Within r2SCAN+SOC, Ga₄InAlP₂Sb₄ (space group Cm) is found to have a density of states within about 0.4 eV of the Fermi energy of 0.054 states/eV per atom.
Sc6Ir3RuTl2 (space group I4mm) was studied in vdW-DF, where its density of states within about 0.4 eV of the Fermi energy equals 0.450 states/eV per atom.
Within LDA, WCdAl$_{2}$ (space group I4/mmm, tetragonal) is found to have a density of states within about 0.4 eV of the Fermi energy of 0.220 states/eV per atom.
CaTaO$_{3}$ (space group P4/mbm, tetragonal) was studied in N12, where its density of states within about 0.4 eV of the Fermi energy equals 0.264 states/eV per atom, its Voigt–Reuss–Hill shear modulus equals 80.90 GPa, its Young's modulus E in the Hill approximation equals 211.3 GPa, its elastic stiffness constant C$_{11}$ equals 242.0 GPa, its elastic stiffness constant C$_{12}$ equals 137.6 GPa and its elastic stiffness constant C$_{13}$ equals 116.3 GPa.
HfTi$_{5}$Mo$_{2}$Ga$_{4}$ (space group C2/m, monoclinic) was studied in optB88-vdW, where its density of states within about 0.4 eV of the Fermi energy equals 0.624 states/eV per atom.
Within AM05, Zr$_{4}$FeNi (space group I422, tetragonal) is found to have a density of states within about 0.4 eV of the Fermi energy of 1.161 states/eV per atom.
Within WC, CaPtGa$_{2}$Sn (space group Fmm2, orthorhombic) is found to have a density of states within about 0.4 eV of the Fermi energy of 0.360 states/eV per atom.
Mn8C3N (space group C2/m) was studied in r2SCAN+rVV10, where its density of states within about 0.4 eV of the Fermi energy equals 0.420 states/eV per atom, its near-E$_{F}$ spin polarization equals -15.57 %, its maximum spin magnetic moment on a single atom equals 2.672 μ_B and its mixing energy relative to Mn$_{2}$N and Mn$_{2}$C in the Pnnm structure equals -8.086 meV/atom.
CaZrNb2B8 (space group Immm) was studied in GGA-PBEsol, where its density of states within about 0.4 eV of the Fermi energy equals 0.156 states/eV per atom, its Voigt–Reuss–Hill shear modulus equals 229.4 GPa, its Young's modulus E in the Hill approximation equals 520.9 GPa, its Poisson's ratio (Voigt–Reuss–Hill average) equals 0.135, its longitudinal wave speed c$_{L}$ in a polycrystal equals 9.769 km/s and its isotropic aggregate V$_{S}$ equals 6.344 km/s.
Mg$_{3}$HgRhNi (space group C2, monoclinic) was studied in GGA-PBEsol, where its density of states within about 0.4 eV of the Fermi energy equals 0.471 states/eV per atom, its Voigt–Reuss–Hill shear modulus equals 27.43 GPa, its Young's modulus E in the Hill approximation equals 72.42 GPa, its maximum phonon frequency at Γ (simulation cell) equals 318.4 cm⁻¹, its mixing energy relative to Mg$_{4}$RhNi and Hg$_{4}$RhNi in the I422 structure equals -55.02 meV/atom and its Poisson's ratio (Voigt–Reuss–Hill average) equals 0.320.
Within HSE06, Au$_{3}$Zn$_{2}$ (space group C2/m, monoclinic) is found to have a density of states within about 0.4 eV of the Fermi energy of 0.211 states/eV per atom.
W$_{2}$CoIrNi$_{2}$Si$_{6}$ (space group Fmm2, orthorhombic) was studied in GGA-PBEsol, where its density of states within about 0.4 eV of the Fermi energy equals 0.609 states/eV per atom, its Voigt–Reuss–Hill shear modulus equals 65.22 GPa, its Young's modulus E in the Hill approximation equals 175.0 GPa, its maximum phonon frequency at Γ (simulation cell) equals 385.5 cm⁻¹, its mixing energy relative to WCoNiSi$_{3}$ and WIrNiSi$_{3}$ in the Pmm2 structure equals 1.804 meV/atom and its Poisson's ratio (Voigt–Reuss–Hill average) equals 0.341.
ZrSc$_{3}$Au$_{4}$ (space group I4mm, tetragonal) was studied in r²SCAN, where its density of states within about 0.4 eV of the Fermi energy equals 0.944 states/eV per atom and its maximum phonon frequency at Γ (simulation cell) equals 220.8 cm⁻¹.
HfZrPd$_{3}$Ag (space group Imm2, orthorhombic) was studied in r²SCAN, where its density of states within about 0.4 eV of the Fermi energy equals 0.389 states/eV per atom, its maximum phonon frequency at Γ (simulation cell) equals 192.7 cm⁻¹ and its mixing energy relative to Hf$_{2}$Pd$_{3}$Ag and Zr$_{2}$Pd$_{3}$Ag in the P4mm structure equals 0.619 meV/atom.
Within r2SCAN+D3(BJ)-ATM, InTaSe$_{4}$ (space group P2/c, monoclinic) is found to have a density of states within about 0.4 eV of the Fermi energy of 0.126 states/eV per atom.
Within LDA, ScFeAu4 (space group P4/mmm) is found to have a density of states within about 0.4 eV of the Fermi energy of 0.679 states/eV per atom, a near-E$_{F}$ spin polarization of -44.36 % and a maximum spin magnetic moment on a single atom of 3.004 μ_B.